First-principles data

In the lab, HfO2 (monoclinic, P21/c) shows a refractive index of 1.88 (film, at 630 nm, sputtered 120 min, 410 nm thick, spectrophotometry). According to HSE06, on the structure from r²SCAN, of the electrons alone, at long wavelengths, monoclinic hafnium(IV) oxide has a birefringence Δn calculated with HSE06 of 0.075 and a n (HSE06) of 2.067.